When B$_3$N$_2$P in No. 44 is calculated with GLLB-SC (remark: doubtful), the hole mass (harmonic mean over directions) is 0.381 m_e.
When BaYSe$_2$F in No. 123 is calculated with GLLB-SC, the hole mass (harmonic mean over directions) is 0.526 m_e.
When CsRbScInO$_4$ in No. 10 is calculated with mTASK, the hole mass (harmonic mean over directions) is 1.210 m_e.
When In$_2$GaAl$_2$Sb$_5$ in No. 160 is calculated with r2SCAN+D3(BJ)-ATM (remark: doubtful: the gap is so narrow that the bands may be inverted), the hole mass (harmonic mean over directions) is 0.089 m_e.
When Cs2Ac2SeS3 in Pm is calculated with PBEsol (remark: doubtful), the hole mass (harmonic mean over directions) is 0.708 m_e.
When ordered Si$_{0.5}$Ge$_{1.5}$C$_3$ in No. 8 is calculated with r²SCAN, the hole mass (harmonic mean over directions) is 0.275 m_e and the highest zone-centre vibration of the computed cell is 936.9 cm⁻¹.
When MgZn$_3$Se$_2$STe in No. 6 is calculated with r²SCAN, the hole mass (harmonic mean over directions) is 0.305 m_e, the highest zone-centre vibration of the computed cell is 312.6 cm⁻¹ and the energy of mixing from MgZn3Se3Te and MgZn3S3Te in the Amm2 structure is 8.273 meV/atom.
We ran MS-PBEl on K$_2$TlAsI$_6$ in No. 146 and found that its hole mass (harmonic mean over directions) is 0.274 m_e.
When SrCaSn$_2$O$_6$ in No. 38 is calculated with mBJ (remark: doubtful), the hole mass (harmonic mean over directions) is 3.140 m_e.
When Cu$_4$Sn$_2$S$_2$TeSe$_3$ in No. 1 is calculated with HSE06, the hole mass (harmonic mean over directions) is 0.285 m_e and the energy of mixing from Cu2SnSSe2 and Cu2SnSTe2 in the Cmc21 structure is 5.430 meV/atom.
When ZnN6 in C2 is calculated with PBEsol, the hole mass (harmonic mean over directions) is 1.805 m_e, the shear modulus (Hill average) is 7.42 GPa, the Young's modulus (Hill average) is 19.40 GPa, the Poisson's ratio (Hill average) is 0.307 and the longitudinal speed of sound in a polycrystal is 3.258 km/s.
We ran PBEsol+D3(BJ) on MgBi$_4$O$_8$ in No. 2 and found that its hole mass (harmonic mean over directions) is 1.215 m_e.
When SrCu$_2$O$_4$ in No. 88 is calculated with r²SCAN (remark: doubtful), the hole mass (harmonic mean over directions) is 8.523 m_e.
We ran LDA on Na$_3$Ag$_2$AuCl$_6$ in No. 12 (remark: doubtful) and found that its hole mass (harmonic mean over directions) is 2.070 m_e.
When Sr4AsBiO in I4mm is calculated with PBEsol (remark: doubtful), the hole mass (harmonic mean over directions) is 0.256 m_e.
When ordered Hf$_{0.75}$Zr$_{0.25}$O$_2$ in No. 1 is calculated with r2SCAN+D3(BJ) (remark: doubtful), the hole mass (harmonic mean over directions) is 2.697 m_e.
When PbZn$_3$SeTe$_3$ in No. 25 is calculated with LDA, the hole mass (harmonic mean over directions) is 0.519 m_e.
We ran HLE17 on BiGaSeO$_6$ in No. 149 and found that its hole mass (harmonic mean over directions) is 0.672 m_e.
When Au$_4$Se$_4$BrCl$_3$ in No. 1 is calculated with r2SCAN+D3(BJ), the hole mass (harmonic mean over directions) is 1.522 m_e, the highest zone-centre vibration of the computed cell is 344.3 cm⁻¹ and the energy of mixing from AuSeCl and AuSeBr in the P-1 structure is 0.575 meV/atom.
When AgCd$_2$GaSe$_4$ in No. 121 is calculated with PBEsol, the hole mass (harmonic mean over directions) is 0.121 m_e, the shear modulus (Hill average) is 16.95 GPa, the Young's modulus (Hill average) is 46.18 GPa, the elastic constant C11 is 70.42 GPa and the elastic constant C12 is 49.43 GPa.
When YGe$_2$TaO$_8$ in No. 82 is calculated with r2SCAN+D3(BJ)-ATM, the hole mass (harmonic mean over directions) is 1.574 m_e.
We ran TASK on RbClF in No. 139 (remark: doubtful) and found that its hole mass (harmonic mean over directions) is 5.063 m_e.
We ran r²SCAN on Sr$_4$Au$_4$AsP$_3$ in No. 44 and found that its hole mass (harmonic mean over directions) is 0.131 m_e.
When In$_2$Ga$_4$AlP$_7$ in No. 44 is calculated with LDA, the hole mass (harmonic mean over directions) is 0.217 m_e.
We ran HISS on HgPb$_3$S$_2$Te$_2$ in No. 8 and found that its hole mass (harmonic mean over directions) is 0.706 m_e.
When Ag4ICl3 in Pm-3m is calculated with PBEsol, the hole mass (harmonic mean over directions) is 0.415 m_e, the shear modulus (Hill average) is 10.39 GPa, the Young's modulus (Hill average) is 29.29 GPa, the highest zone-centre vibration of the computed cell is 161.8 cm⁻¹, the energy of mixing from AgCl and AgI in the Fm-3m structure is 17.07 meV/atom and the Poisson's ratio (Hill average) is 0.409.
When Na$_2$MgHgF$_6$ in No. 146 is calculated with r²SCAN (remark: doubtful), the hole mass (harmonic mean over directions) is 4.646 m_e.
When MgZn$_2$Cd$_3$Se$_3$Te$_3$ in No. 8 is calculated with HSE06, the hole mass (harmonic mean over directions) is 0.280 m_e and the energy of mixing from MgCdSeTe and ZnCdSeTe in the R3m structure is 0.289 meV/atom.
We ran PBEsol on YLuO$_2$H$_2$ in No. 115 and found that its hole mass (harmonic mean over directions) is 1.558 m_e, its shear modulus (Hill average) is 80.50 GPa, its Young's modulus (Hill average) is 202.4 GPa, its elastic constant C11 is 244.2 GPa and its elastic constant C12 is 91.01 GPa.
When InGa$_3$Al$_2$P$_6$ in No. 156 is calculated with r²SCAN, the hole mass (harmonic mean over directions) is 0.375 m_e.
When CaCu2SiO4 in I-42m is calculated with HLE16 (remark: doubtful), the hole mass (harmonic mean over directions) is 3.639 m_e.
We ran WC on HgZn$_5$S$_3$Se$_3$ in No. 156 and found that its hole mass (harmonic mean over directions) is 0.301 m_e.